Computed values

Within r2SCAN+SOC, neutral V<sub>Al</sub> (next to 8 Al and 2 Rh) in CaRhAl<sub>11</sub> (space group P-1, no. 2) (26-atom cell, from the pure elements) (remark: doubtful: it includes the strain energy of another functional's geometry) is found to have a defect formation enthalpy ΔH<sub>f</sub> of 0.42 eV. Within r2SCAN, neutral V<sub>In</sub> (site 2 of 4) in In<sub>5</sub>Al<sub>3</sub>N<sub>8</sub> (space group Pm, no. 6) (32-atom cell, from the pure elements) is found to have a defect formation enthalpy ΔH<sub>f</sub> of 6.19 eV. Neutral V<sub>Ni</sub> in MgCoNi<sub>2</sub>C (space group P4/mmm, no. 123) (30-atom cell, from the pure elements) was studied in LDA (remark: doubtful: it includes the strain energy of another functional's geometry), where its defect formation enthalpy ΔH<sub>f</sub> equals 1.00 eV. Neutral V<sub>Ga</sub> in TlGaF<sub>6</sub> (space group R-3, no. 148) (32-atom cell, from the pure elements) was studied in LDA (remark: doubtful: it includes the strain energy of another functional's geometry), where its defect formation enthalpy ΔH<sub>f</sub> equals 13.81 eV. A neutral H interstitial in GaGeSb (space group R-3m) (24-atom cell, from the pure elements) was studied in HSE06 (remark: doubtful: it includes the strain energy of another functional's geometry), where its defect formation enthalpy ΔH<sub>f</sub> equals 1.38 eV. Within SevenNet-0 (machine-learned potential), neutral Ti<sub>Cu</sub> (16-fold site) in TiCu<sub>5</sub> (space group F-43m, no. 216) (24-atom cell, Cu-rich) is found to have a defect formation enthalpy ΔH<sub>f</sub> of -0.13 eV. Within PBEsol, neutral V<sub>Sr</sub> (16-fold site) in Sr<sub>2</sub>Pd<sub>5</sub>P<sub>2</sub> (space group P4/mmm, no. 123) (36-atom cell, from the pure elements) (remark: doubtful) is found to have a defect formation enthalpy ΔH<sub>f</sub> of 3.61 eV. Neutral V<sub>As</sub> (site 2 of 2) in Ca<sub>3</sub>YHf<sub>2</sub>As<sub>6</sub> (space group C2/m, no. 12) (36-atom cell, from the pure elements) was studied in PBEsol, where its defect formation enthalpy ΔH<sub>f</sub> equals 1.92 eV. Within r2SCAN, neutral Zn<sub>Be</sub> (site 1 of 2) in Be<sub>2</sub>Cd<sub>2</sub>Zn<sub>3</sub>S<sub>7</sub> (space group Cm, no. 8) (42-atom cell, from the pure elements) is found to have a defect formation enthalpy ΔH<sub>f</sub> of 0.27 eV. A neutral Ag vacancy (next to 3 Ag, 3 Ir and 8 Sc) in Sc4IrAg3 (space group R-3m) (32-atom cell, from the pure elements) was studied in PBEsol, where its defect formation enthalpy ΔH<sub>f</sub> equals 0.91 eV. Neutral Ni<sub>i</sub> in Rb<sub>2</sub>NiBr<sub>4</sub>Cl<sub>2</sub> (space group I4/mmm, no. 139) (36-atom cell, from the pure elements) was studied in MACE-MPA-0 (machine-learned potential), where its defect formation enthalpy ΔH<sub>f</sub> equals -1.11 eV. Within r2SCAN+D3(BJ), a neutral Hg vacancy (site 2 of 2) in Cd3Hg2ZnS6 (space group P3m1) (48-atom cell, from the pure elements) (remark: doubtful) is found to have a defect formation enthalpy ΔH<sub>f</sub> of 2.57 eV. Neutral V<sub>P</sub> (next to 2 Ga and 2 In) in InGa<sub>2</sub>P<sub>2</sub>Sb (space group Cm, no. 8) (36-atom cell, from the pure elements) was studied in LDA (remark: doubtful: it includes the strain energy of another functional's geometry), where its defect formation enthalpy ΔH<sub>f</sub> equals 2.73 eV. Neutral Sn<sub>Bi</sub> in In<sub>9</sub>SnBi<sub>2</sub> (space group P4/mmm, no. 123) (24-atom cell, from the pure elements) was studied in PET-OMAD-S (machine-learned potential), where its defect formation enthalpy ΔH<sub>f</sub> equals 0.05 eV. Within PBEsol, neutral Ti<sub>Hf</sub> in HfTiNi<sub>2</sub>Cu<sub>2</sub>In<sub>2</sub> (space group P-4m2, no. 115) (32-atom cell, from the pure elements) is found to have a defect formation enthalpy ΔH<sub>f</sub> of 0.25 eV. Within PBEsol, neutral H<sub>i</sub> in Ga<sub>5</sub>AlSb<sub>6</sub> (space group Pmm2, no. 25) (24-atom cell, from the pure elements) is found to have a defect formation enthalpy ΔH<sub>f</sub> of 1.23 eV.